Simulation summary

At the PBEsol level, rock-salt BaSe (space group Fm-3m) shows an electron effective mass of 0.38 m0.

According to PBEsol, 3C-carborundum (space group F-43m) (under 5 GPa pressure) has an electron effective mass of 0.29 m0. In the lab, SiC (zincblende, F-43m) at ambient pressure shows an electron mass of 0.31 m_e.

At the LDA level, CsI (caesium iodide) (space group Fm-3m) shows an electron effective mass of 0.31 m0. When CsI (CsCl type, Pm-3m) is measured, the electron mass is 0.96 m_e (polaron mass).

According to LAK, ScAlN2 (space group R3m) (-0.8% uniaxial strain along [1-100]) (remark: doubtful: the k-points may have missed a band edge, or a crossing of bands) has an electron effective mass of 1.61 m0.

According to WC, AlInN2 (space group R-3m) (remark: doubtful) has an electron effective mass of 0.32 m0.

At the PW91 level, CuPt-type GaInP2 shows an electron effective mass of 0.06 m0. Experimentally, GaInP2 (partially ordered, R3m) has an electron mass of 0.08 m_e (film, from linear shift of interface free-electron to acceptor line in GaAs/GaInP2 heterostructure, magneto-photoluminescence).

According to PBEsol, sphalerite (zinc(II) sulfide) (under 2.5 GPa pressure) has an electron effective mass of 0.17 m0. When ZnS (zincblende, F-43m) at ambient pressure is measured, the electron mass is 0.34 m_e (average mass at zone centre).

According to PBE, rock-salt caesium fluoride (space group Fm-3m) (under 3 GPa pressure) (remark: doubtful) has an electron effective mass of 0.40 m0.

At the PBEsol level, ferroelectric LN (remark: doubtful) shows an electron effective mass of 1.46 m0.

According to PBE, C2HfSi (space group P3m1) has an electron effective mass of 0.35 m0.

According to PBE, Al4As3P (space group I-42m) has an electron effective mass of 0.31 m0.

At the r²SCAN+rVV10 level, zinc-blende gallium(III) arsenide (space group F-43m) (under 2 GPa pressure) shows an electron effective mass of 0.06 m0. When GaAs (F-43m) at ambient pressure is measured, the electron mass is 0.068 m_e (Γ valley).